two-atom system of uncharged Be and O in free space, lowest-lying state found, measured from the free-atom dissociation limit / scalar-relativistic PBE0 (remark: not checked against measurements) / interaction potential at an internuclear distance of 1.2 Å -4.156 eV